Crystal  Space group  Functional  Remark  Result
L21 CrCo2In  -  DFT (LDA)  -  density of states within about 0.2 eV of the Fermi level 1.269 states/eV per atom; mean Fermi velocity 1.193 10⁵ m/s; spin polarisation near the Fermi level 86.75 %; largest spin moment on one atom 1.626 μB
Mn5Os intermetallic  Cmmm, orthorhombic  DFT (LDA)  doubtful: the run may have ended in a false, metastable or unconverged electronic or spin state  density of states within about 0.2 eV of the Fermi level 1.569 states/eV per atom; largest spin moment on one atom 0.011 μB